Relaxed structures from a DFT study of Ni(CO)4 adsorbed on Al/Ni-terminated NiAl(110) precovered with 3.2 CH3 per nm²

They can include metastable forms and reference structures, such as a clean host or a free molecule. Learned potentials proposed many of the starting structures, and made any amorphous part.

A slab (Al32C3H9Ni32), relaxed in rev-vdW-DF2 with the first 32 atoms held:
76
Lattice="9.9787 0 0 -3.3262 9.408 0 0 0 22.5" pbc="T T F"
Ni 0 0 6
Al 2.495 0 6
Ni 4.989 0 6
Al 7.484 0 6
Al -0.832 2.352 6
Ni 1.663 2.352 6
Al 4.158 2.352 6
Ni 6.652 2.352 6
Ni -1.663 4.704 6
Al 0.832 4.704 6
Ni 3.326 4.704 6
Al 5.821 4.704 6
Al -2.495 7.056 6
Ni 0 7.056 6
Al 2.495 7.056 6
Ni 4.989 7.056 6
Al 0.832 1.176 8.037
Ni 3.326 1.176 8.037
Al 5.821 1.176 8.037
Ni 8.316 1.176 8.037
Ni 0 3.528 8.037
Al 2.495 3.528 8.037
Ni 4.989 3.528 8.037
Al 7.484 3.528 8.037
Al -0.832 5.88 8.037
Ni 1.663 5.88 8.037
Al 4.158 5.88 8.037
Ni 6.653 5.88 8.037
Ni -1.663 8.232 8.037
Al 0.832 8.232 8.037
Ni 3.326 8.232 8.037
Al 5.821 8.232 8.037
Al 7.492 0.004 10.037
Ni 1.656 2.349 10.002
Al 0.825 4.697 10.034
Ni 3.326 4.72 10.023
Al 5.827 4.706 10.012
Ni 8.303 4.699 10.033
Ni 0.003 7.044 10.02
Ni -3.323 9.398 10.031
Al -0.821 9.394 10.016
Ni 5.03 0.045 10.136
Al 9.141 2.332 10.068
Al 4.161 2.374 10.118
Al -2.484 7.032 10.064
Al 2.488 7.086 10.066
Ni 4.997 7.056 10.059
Ni 6.618 2.324 10.156
Ni 3.237 1.101 11.94
Ni 8.309 1.113 12.026
Ni 0.037 3.535 11.976
Ni 5.073 3.693 12.016
Ni 1.641 5.85 11.959
Ni 6.656 5.835 12.02
Ni -1.637 8.234 11.961
Ni 3.372 8.269 12.012
Al 0.837 1.185 12.119
Al 2.493 3.506 12.092
Al 7.59 3.486 12.084
Al 4.084 5.91 12.072
Al 0.835 8.191 12.131
Al 5.901 8.207 12.079
Al -0.824 5.878 12.16
Al 5.715 1.251 12.387
C 5.269 5.083 13.714
C 4.739 8.978 13.702
H 3.76 8.566 14.034
H 8.109 0.619 14.069
H 5.208 4.054 14.124
H 6.239 5.507 14.061
H 4.487 5.653 14.261
H 5.504 8.435 14.296
C 5.448 1.357 14.404
H 4.491 1.851 14.633
H 5.412 0.355 14.861
H 6.258 1.928 14.89

A slab (Al32C3H9Ni32), relaxed in rev-vdW-DF2 with the first 32 atoms held:
76
Lattice="9.9787 0 0 -3.3262 9.408 0 0 0 22.5" pbc="T T F"
Ni 0 0 6
Al 2.495 0 6
Ni 4.989 0 6
Al 7.484 0 6
Al -0.832 2.352 6
Ni 1.663 2.352 6
Al 4.158 2.352 6
Ni 6.652 2.352 6
Ni -1.663 4.704 6
Al 0.832 4.704 6
Ni 3.326 4.704 6
Al 5.821 4.704 6
Al -2.495 7.056 6
Ni 0 7.056 6
Al 2.495 7.056 6
Ni 4.989 7.056 6
Al 0.832 1.176 8.037
Ni 3.326 1.176 8.037
Al 5.821 1.176 8.037
Ni 8.316 1.176 8.037
Ni 0 3.528 8.037
Al 2.495 3.528 8.037
Ni 4.989 3.528 8.037
Al 7.484 3.528 8.037
Al -0.832 5.88 8.037
Ni 1.663 5.88 8.037
Al 4.158 5.88 8.037
Ni 6.653 5.88 8.037
Ni -1.663 8.232 8.037
Al 0.832 8.232 8.037
Ni 3.326 8.232 8.037
Al 5.821 8.232 8.037
Al 7.467 0.004 10.016
Ni 1.679 2.357 10.023
Al 0.832 4.71 10.012
Al 5.823 4.712 10.037
Ni 0 7.042 10.033
Ni 4.98 7.055 10.031
Al -0.836 9.399 10.034
Ni 1.651 9.406 10.02
Ni 6.653 9.4 10.003
Al -0.811 2.362 10.118
Al 4.189 2.355 10.066
Ni 6.682 2.404 10.136
Ni 3.325 4.711 10.059
Al 7.468 7.043 10.069
Al 2.47 7.058 10.064
Ni 8.301 4.661 10.156
Ni 8.275 1.064 11.939
Ni 3.307 1.145 11.958
Ni 5.01 3.582 12.012
Ni 0.129 3.662 12.017
Ni 1.622 5.869 12.02
Ni 6.596 5.851 12.027
Ni -1.667 8.269 11.976
Ni 3.32 8.256 11.961
Al 0.812 1.166 12.092
Al 5.782 1.165 12.131
Al 2.549 3.467 12.072
Al 4.109 5.947 12.079
Al -0.906 5.965 12.084
Al 5.829 8.239 12.119
Al 0.828 8.238 12.161
Al 7.59 3.451 12.386
C 1.374 4.307 13.715
C 5.226 5.107 13.701
H 5.164 4.046 14.033
H 0.424 3.906 14.124
H 1.451 5.362 14.062
H 6.2 5.497 14.07
H 2.172 3.759 14.261
H 4.459 5.646 14.295
C 7.784 3.23 14.403
H 8.559 2.481 14.627
H 6.849 2.877 14.866
H 8.07 4.18 14.886

A slab (Al32C3H9Ni32), relaxed in rev-vdW-DF2 with the first 32 atoms held:
76
Lattice="9.9787 0 0 -3.3262 9.408 0 0 0 22.5" pbc="T T F"
Ni 0 0 6
Al 2.495 0 6
Ni 4.989 0 6
Al 7.484 0 6
Al -0.832 2.352 6
Ni 1.663 2.352 6
Al 4.158 2.352 6
Ni 6.652 2.352 6
Ni -1.663 4.704 6
Al 0.832 4.704 6
Ni 3.326 4.704 6
Al 5.821 4.704 6
Al -2.495 7.056 6
Ni 0 7.056 6
Al 2.495 7.056 6
Ni 4.989 7.056 6
Al 0.832 1.176 8.037
Ni 3.326 1.176 8.037
Al 5.821 1.176 8.037
Ni 8.316 1.176 8.037
Ni 0 3.528 8.037
Al 2.495 3.528 8.037
Ni 4.989 3.528 8.037
Al 7.484 3.528 8.037
Al -0.832 5.88 8.037
Ni 1.663 5.88 8.037
Al 4.158 5.88 8.037
Ni 6.653 5.88 8.037
Ni -1.663 8.232 8.037
Al 0.832 8.232 8.037
Ni 3.326 8.232 8.037
Al 5.821 8.232 8.037
Al 2.508 0.002 10.041
Ni 6.668 2.353 10.029
Al 0.837 4.699 10.03
Al 5.824 4.692 10.041
Ni 1.668 9.394 10.029
Al 4.178 9.394 10.028
Al 4.182 2.335 10.11
Al -0.806 2.357 10.066
Ni 1.685 2.354 10.059
Ni 3.331 4.682 10.061
Ni 8.315 4.696 10.057
Al 2.499 7.03 10.066
Ni 5.006 7.032 10.052
Ni 0.007 7.059 10.056
Al 7.48 7.059 10.104
Ni -3.298 9.401 10.053
Ni 8.308 1.135 11.964
Ni 0.058 3.581 12.045
Ni 1.632 5.805 12.046
Al -0.869 5.907 12.047
Ni 3.364 8.255 11.963
Ni 3.299 1.099 12.07
Al 0.767 1.224 12.1
Al 5.846 1.158 12.093
Al 2.588 3.46 12.103
Al 7.536 3.46 12.082
Ni 5.05 3.579 12.07
Ni 6.61 5.821 12.051
Al 4.09 5.926 12.1
Al 0.915 8.204 12.08
Ni -1.621 8.291 12.051
Al 5.838 8.22 12.161
C 6.414 4.317 13.736
C 0.25 5.116 13.732
C -0.266 8.975 13.736
H 3.123 0.612 14.113
H 5.449 3.911 14.114
H 0.191 4.064 14.093
H 6.466 5.377 14.079
H 1.224 5.519 14.091
H -1.249 8.575 14.08
H 7.199 3.777 14.306
H -0.528 5.668 14.3
H 0.502 8.413 14.306
